At the LAK level, CsCl-type CsI (No. 221) shows a TO phonon frequency at Γ of 61.3 1/cm. Measurements on it find a zone-centre TO phonon of 64 cm⁻¹. According to r²SCAN+rVV10, Fe₂B₂O₅ (No. 2) has an E_form of -2.02 eV/atom. At the PBE+D3 level, GaAs shows a high-frequency dielectric constant ε∞ of 14.0. In the lab, it shows an electronic permittivity of 10.9 (cubic). At the PBE+D3 level, CaC2-type LuC2 (I4/mmm) shows an average volume per atom of 12.5 Å3/atom.